We ran DFT-HSE06 on Mo1 Se4 Te2 W2 (#38) and found that its calculated least direct gap is 1.70 eV.

We ran DFT-HSE06 on the sodium platinum oxide Na₂PtO₃ (#12) and found that its calculated least direct gap is 3.39 eV.

When Ag2 Al1 B1 S4 (#121) is calculated with DFT-HSE06, the calculated least direct gap is 2.55 eV.

We ran DFT-r2SCAN on Cs4MoO5 (C2) and found that its calculated least direct gap is 3.54 eV.

We ran PBE0 on α-NaOH (Cmcm) and found that its calculated least direct gap is 5.36 eV and its density is 2.01 g/cm³. In experiments on it, the density is 2.03 g/cm³.

We ran HSE06+D3 on HfSeS (R3m) and found that its calculated least direct gap is 2.36 eV, its density is 6.95 g/cm³ and its energy above competing phases is 14 meV/atom.

When alpha-thallium tellurite is calculated with DFT-HSE06, the calculated least direct gap is 2.48 eV.

We ran DFT-HSE06 on barium samarium tantalate (#148) (remark: 4f levels left out) and found that its calculated least direct gap is 5.21 eV.

When RbMgHF2 (Pmma) is calculated with DFT-HSE06, the calculated least direct gap is 5.81 eV.

When glaserite-type thallium molybdate is calculated with DFT-HSE06, the calculated least direct gap is 4.05 eV and the calculated band gap with spin-orbit coupling is 3.66 eV.

When the lithium manganese bromide LiMnBr₃ (#148) is calculated with r²SCAN+U, the calculated least direct gap is 4.09 eV.

When the sodium aluminum telluride NaAlTe₂ (#122) is calculated with DFT-HSE06, the calculated least direct gap is 3.09 eV and the calculated band gap with spin-orbit coupling is 2.91 eV.

We ran DFT-r2SCAN on strontium tellurite (#11) and found that its calculated least direct gap is 2.51 eV.

We ran DFT-HSE06 on the sodium bismuth niobium oxide NaBiNb₂O₇ (#19) and found that its calculated least direct gap is 4.11 eV, its calculated band gap with spin-orbit coupling is 3.98 eV, its density is 5.46 g/cm³ and its energy above competing phases is 31 meV/atom.

We ran DFT-HSE06 on the cesium strontium phosphide Cs₂SrP₆ (#175) and found that its calculated least direct gap is 1.23 eV.

We ran DFT-HSE06 on Cl1 F3 H3 K1 (#146) and found that its calculated least direct gap is 7.29 eV.

When Be2 Ge1 Se4 (#82) is calculated with DFT-r2SCAN, the calculated least direct gap is 1.68 eV.

We ran DFT-HSE06 on Pb1 S4 Sb2 (#166) and found that its calculated least direct gap is 0.87 eV. Experimentally, Pb1 S4 Sb2 (zinkenite, F5_6 orthorhombic, Pnma) has a band gap of 1.13 eV (300 K, photoconductivity spectra).

We ran DFT-HSE06 on the rubidium copper sulfide RbCuS (#63) and found that its calculated least direct gap is 2.92 eV, its density is 2.83 g/cm³ and its energy above competing phases is 10 meV/atom.

When alpha-AlF3 (R-3c) is calculated with DFT-HSE06, the calculated least direct gap is 10.73 eV. Measurements on it find a band gap of 11.0 eV (approximate value).

We ran DFT-r2SCAN on bismuth orthoborate (#62) and found that its calculated least direct gap is 4.05 eV.

When the potassium platinum sulfide K₂PtS₂ (#71) is calculated with DFT-HSE06, the calculated least direct gap is 3.05 eV.

When LaLuS3 (Pnma) is calculated with DFT-r2SCAN, the calculated least direct gap is 2.63 eV.

We ran r²SCAN+rVV10 on cesium dichloroiodide (#166) and found that its calculated least direct gap is 2.74 eV.

We ran r²SCAN+rVV10 on Al1 C1 N1 S2 (#12) and found that its calculated least direct gap is 3.40 eV.

When perovskite sodium magnesium hydride is calculated with DFT-HSE06, the calculated least direct gap is 4.53 eV.

When the strontium beryllium oxide SrBeO₂ (#167) is calculated with PBE0, the calculated least direct gap is 6.27 eV and the density is 4.08 g/cm³.

We ran DFT-HSE06 on praseodymium(III) oxide (#115) (remark: 4f levels left out) and found that its calculated least direct gap is 2.99 eV.

We ran DFT-HSE06 on the sodium titanium oxide Na₂TiO₃ (#44) and found that its calculated least direct gap is 5.40 eV, its density is 3.29 g/cm³ and its energy above competing phases is 48 meV/atom. In the lab, Na2TiO3 (phase not stated) shows a density of 3.19 g/cm³.

When NaCaInAs2 (Cmc21) is calculated with DFT-HSE06, the calculated least direct gap is 0.77 eV and the density is 4.46 g/cm³.

We ran DFT-HSE06 on the strontium zinc fluoride SrZn₂F₆ (#162) and found that its calculated least direct gap is 7.36 eV.

We ran DFT-HSE06 on cesium lead fluoride (#160) and found that its calculated least direct gap is 4.36 eV.